First-principles data

Formula  Space group  Functional  avg. NN distance (V) [Å]  avg. NN distance (Ta) [Å]
MoTaV2O8  Cm  PBE  1.898  1.794